We ran GFN1-xTB (tight binding) on 3R-MoSe2 (biaxially strained by +2.4% in the (0001) plane) (remark: doubtful: it relaxed to a cell whose proportions differ from the given one's by over 8%) and found that its computed lowest direct bandgap is 0.992 eV. Measurements on unstrained MoSe2 (2H, P63/mmc) find a smallest direct gap of 1.69 eV (single crystal, 77 K, A exciton series limit, E perpendicular to c, exciton absorption series).
When Sr2Zn2In2CdGa3 (space group No. 5) is calculated with DFT-PBEsol, the bulk modulus B is 52 GPa.
When Ru5Ga (space group Cmmm) is calculated with MACE-MPA-0 (machine-learned potential), the polycrystalline shear modulus in the Voigt-Reuss-Hill approximation is 104.5 GPa, the E_Hill is 273.9 GPa, the Voigt-Reuss-Hill Poisson ratio ν_VRH is 0.310, the speed of sound (longitudinal, polycrystalline) is 5.814 km/s, the transverse sound velocity vt of the polycrystalline aggregate is 3.050 km/s and the ΘD (elastic) is 419.8 K.
We ran DFT (r2SCAN) on AlBAs2 (space group No. 115) (biaxially strained by -1.5% in the (001) plane) and found that its cell volume per atom is 17.7 Å³ per atom.